Within EV93, MnIr2Al [P4/mmm] is found to have a density of states within about 0.2 eV of the Fermi level of 0.442 states/eV per atom, a mean Fermi velocity of 2.899 10⁵ m/s, a spin polarisation near the Fermi level of 98.76 % and a largest spin moment on one atom of 3.429 μB.
Within DFT-r2SCAN, MgHg3Se3Te [P3m1] is found to have a formation energy of -0.51 eV per atom.
W3MoS8 [Imm2] (-2% (010) biaxial strain) was studied in r2SCAN+D3(BJ) (remark: doubtful), where its electron effective mass equals 0.52 electron masses.
NaPdTl2F6 [I4/mmm] was studied in DFT-r2SCAN, where its volume equals 15.6 Å³ per atom.
Rh3Co13 [Cmm2] was studied in DFT-PBEsol, where its lattice constant a equals 5.061 Å, its lattice constant b equals 8.056 Å, its lattice constant c equals 8.675 Å, its density equals 10.09 g/cm³ and its mean distance to the nearest neighbour equals 2.447 Å.
β-USi2 (+3% (10-10) biaxial strain) was studied in DFT-r2SCAN (remark: without LO-TO splitting), where its highest zone-center phonon equals 475 cm⁻¹.
Ni2GeSi [P4/nmm] was studied in DFT-HSE06, where its density of states within about 0.2 eV of the Fermi level equals 0.223 states/eV per atom.
Within DFT-r2SCAN, V4S2Te3Se3 [Pm] is found to have a magnetic moment of 0.33 μB per atom.
K2NaNF6 [Fm-3m] was studied in r2SCAN+D3(BJ), where its static dielectric constant equals 22.1.
LaBiIn2O6 [P-6m2] was studied in r2SCANh, where its theoretical smallest direct gap equals 3.381 eV.
cubic perovskite TlNiF3 was studied in DFT (LDA) (remark: not the ground state), where its largest spin moment on one atom equals 1.655 μB.
Co3Pt5 [P4/mmm] was studied in DFT (LDA), where its magnetic moment equals 0.92 μB per atom.
Within DFT-HSE06, RuFe3Ga4 [P4/mmm] (remark: doubtful: it relaxed to a cell whose proportions differ from the given one's by over 8%) is found to have a magnetic moment of 1.05 μB per atom.
CsNa2As [Fm-3m] was studied in HSEsol, where its volume equals 27.8 Å³ per atom.
MnFe5In4 [P4/mmm] was studied in PET-OMat-S (machine-learned potential), where its shear modulus (Hill average) equals 30.31 GPa, its Young's modulus (Hill average) equals 81.14 GPa, its elastic constant C11 equals 108.0 GPa, its elastic constant C12 equals 87.92 GPa, its elastic constant C13 equals 73.75 GPa and its elastic constant C33 equals 84.99 GPa.
Within DFT-PBEsol, W2MoSiC4 [P3m1] (ordered, space group P3m1, 40% unlike pairs) is found to have a volume of 11.9 Å³ per atom.
Within PBEsol+D3(BJ), K2CdCl4 [C2/m] is found to have an electron effective mass of 0.42 electron masses.
Fe7Al2 [P-3m1] (at 2.5 GPa) was studied in PBEsol+DMFT, where its theoretical band gap equals 0.00 eV.
Within DFT-PBEsol, Ca3GeO5 [P-43m] (-1.5% biaxial strain parallel to (001), zero out-of-plane strain) is found to have an energy relative to the unstrained cell of 5.042 meV/atom and a mean in-plane stress, positive in tension of -3.522 GPa.
Within DFT-r2SCAN, RbTaCl6 [R-3m] is found to have a hole mass (harmonic mean over directions) of 1.740 m_e.
C10H14O4Pt [P-1] (+0.5% (001) biaxial strain) was studied in r2SCAN+rVV10 (remark: doubtful), where its hole mass (harmonic mean over directions) equals 2.276 m_e.
TiV2SnS8 [P2/m] was studied in DFT (LDA) (remark: doubtful: it includes the strain energy of another functional's geometry), where its formation energy equals -0.99 eV per atom.
Within DFT (LDA), KScSiSe2S2 [P21] is found to have an electron effective mass of 1.55 electron masses.
Ti6PtAl2 [P-62m] was studied in MACE-MPA-0 (machine-learned potential), where its formation energy equals -0.41 eV per atom.
Within PBEsol+D3, CF4 [Cmc2_1] (under 3 GPa pressure) (remark: doubtful) is found to have a hole mass (harmonic mean over directions) of 4.828 m_e.
ScInS2 [R3m] was studied in PET-OMAD-S (machine-learned potential), where its formation energy equals -1.35 eV per atom.
MnNiS2 [R-3m] was studied in DFT-PBEsol, where its formation energy equals -0.36 eV per atom.
Within PET-OMat-S (machine-learned potential), ReCoGe [P-62m] (cell parameters taken from MnCoGe) is found to have an elastic constant C11 of 292.4 GPa, an elastic constant C12 of 161.2 GPa, an elastic constant C13 of 258.6 GPa, an elastic constant C33 of 266.4 GPa and an elastic constant C44 of 120.5 GPa.
Within DFT-PBEsol, Zr3TaV8 [R3m] is found to have a density of states within about 0.4 eV of the Fermi level of 1.614 states/eV per atom.
IrRhNi2Al4 [R-3m] was studied in PET-OMat-S (machine-learned potential), where its formation energy equals -0.80 eV per atom.
PdAl2F8 [C2/m] was studied in rev-vdW-DF2, where its formation energy equals -2.62 eV per atom.
Within DFT-PBEsol, PtNiAl2 [Pm-3m] (remark: doubtful) is found to have an energy relative to the Fm-3m order of 16.99 meV/atom.